Computed values

At the r2SCAN+rVV10 with HSE06 band edges level, Cu3Au(111) on B2O3(01−11) (trigonal boria structure) shows an n-type barrier height of 3.41 eV.
At the r2SCAN+rVV10 with HSE06 band edges level, a film of tin(100) on SiGe(110) (remark: this method failed a lab check: a barrier's change between two metals on one substrate) shows an n-type barrier height of 0.843 eV and a p-type barrier height of 0.166 eV.
According to r2SCAN+rVV10 with HSE06 band edges, P63/mmc Hf(0001) on R-3m Ba3V2O8(0001) (remark: this method failed a lab check: a barrier's change between two metals on one substrate) has an n-type barrier height of 0.504 eV and a p-type barrier height of 4.84 eV.
At the r2SCAN+rVV10 with HSE06 band edges level, Pm-3m ScAl3(100) on I-42d MgGeP2(001) (remark: this method failed a lab check: a barrier's change between two metals on one substrate) shows an n-type barrier height of 1.33 eV and a p-type barrier height of 0.752 eV.
At the r2SCAN+rVV10 with HSE06 band edges level, a film of palladium monosilicide (011) on boron arsenide (111)B (remark: this method failed a lab check: a barrier's change between two metals on one substrate) shows an n-type barrier height of 1.41 eV and a p-type barrier height of 0.342 eV.
According to r2SCAN+rVV10 with HSE06 band edges, a film of titanium(0001) on CuBSe2(101), coincidence cell 3 (remark: this method failed a lab check: a barrier's change between two metals on one substrate) has an n-type barrier height of 1.31 eV and a p-type barrier height of 1.03 eV.
According to r2SCAN+rVV10 with HSE06 band edges, a film of pentatungsten trisilicide (100) on calcium oxide (100) (remark: this method failed a lab check: a barrier's change between two metals on one substrate) has an n-type barrier height of 1.98 eV and a p-type barrier height of 3.33 eV.
At the r2SCAN+rVV10 with HSE06 band edges level, monolayer ZrSe3 on PdTe2 (remark: this method failed a lab check: a barrier's change between two contacts, against spectra) shows an n-type barrier height of 0.403 eV and a p-type barrier height of 0.821 eV.
According to r2SCAN+rVV10 with HSE06 band edges, a film of NdGa2(0001) on Ag2GeS3(100) (remark: this method failed a lab check: a barrier's change between two metals on one substrate; 4f levels left out) has an n-type barrier height of -0.319 eV and a p-type barrier height of 1.94 eV.
At the r2SCAN+rVV10 with HSE06 band edges level, P4/mmm CoPt(001) on P-4m2 AlGaAs2(001) [zincblende (100)] (remark: this method failed a lab check: a barrier's change between two metals on one substrate) shows an n-type barrier height of 0.970 eV and a p-type barrier height of 0.780 eV.
According to r2SCAN+rVV10 with HSE06 band edges, ruthenium aluminide (110)/Al-ended lithium aluminate (101) (γ-LiAlO2 type) has an n-type barrier height of 3.12 eV.
At the r2SCAN+rVV10 with HSE06 band edges level, a film of V3Sn(110) on zinc selenide (110) (remark: this method failed a lab check: a barrier's change between two metals on one substrate) shows an n-type barrier height of 0.280 eV and a p-type barrier height of 2.06 eV.
According to r2SCAN with HSE06 band edges, NbN on SiGe(001) (remark: this method failed a lab check: a barrier's change between two nitrides or other such compounds on Si or Ge) has an n-type barrier height of 1.03 eV and a p-type barrier height of 0.00452 eV.
At the r2SCAN+rVV10 with HSE06 band edges level, monolayer PtS2 on Hf(0001) (remark: the sheet didn't stay whole; this method failed a lab check: a barrier's change between two contacts, against spectra) shows an n-type barrier height of 1.90 eV and a p-type barrier height of 0.755 eV.
According to r2SCAN with HSE06 band edges, a hafnium disilicide/AlGaSb2(001) Schottky junction (remark: this method failed a lab check: a barrier's change between two contacts on one III–V crystal; this method failed a lab check: a barrier's change between two nitrides or other such compounds on Si or Ge) has an n-type barrier height of 0.796 eV and a p-type barrier height of 0.0515 eV.
According to r2SCAN+rVV10 with HSE06 band edges, a film of palladium silicide (0001) on Y6WO12(11-20) (remark: this method failed a lab check: a barrier's change between two metals on one substrate) has an n-type barrier height of 1.47 eV and a p-type barrier height of 2.95 eV.
At the r2SCAN+rVV10 with HSE06 band edges level, a film of tungsten carbide (10-10) on LiC(011), coincidence cell 2 (remark: this method failed a lab check: a barrier's change between two metals on one substrate) shows an n-type barrier height of 2.92 eV and a p-type barrier height of 1.72 eV.
According to r2SCAN+rVV10 with HSE06 band edges, copper(111)/Zr-ended calcium zirconate (010) (orthorhombic perovskite type) has an n-type barrier height of 2.21 eV.
At the r2SCAN+rVV10 with HSE06 band edges level, Fd-3m LuIr2(110) on F-43m InP(110) (remark: this method failed a lab check: a barrier's change between two metals on one substrate) shows an n-type barrier height of 0.333 eV and a p-type barrier height of 1.05 eV.
According to r2SCAN+rVV10 with HSE06 band edges, a film of ScPt(110) on scandium phosphate (110) (remark: this method failed a lab check: a barrier's change between two metals on one substrate) has an n-type barrier height of 1.47 eV and a p-type barrier height of 5.24 eV.
According to r2SCAN+rVV10 with HSE06 band edges, a film of erbium antimonide (100) on lithium hydride (100) (remark: this method failed a lab check: a barrier's change between two metals on one substrate; 4f levels left out) has an n-type barrier height of 1.64 eV and a p-type barrier height of 2.32 eV.
According to r2SCAN+rVV10 with HSE06 band edges, Pt3Sn(111)/sodium tantalate (001) (orthorhombic perovskite type) has an n-type barrier height of 0.706 eV.
At the r2SCAN+rVV10 with HSE06 band edges level, a film of AuZn(110) on indium monosulfide (010), coincidence cell 3 (remark: this method failed a lab check: a barrier's change between two metals on one substrate) shows an n-type barrier height of 1.16 eV and a p-type barrier height of 0.731 eV.
According to r2SCAN+rVV10 with HSE06 band edges, a film of platinum silicide (101) on Ba2ZrS4(110) (remark: this method failed a lab check: a barrier's change between two metals on one substrate) has an n-type barrier height of -0.337 eV and a p-type barrier height of 1.70 eV.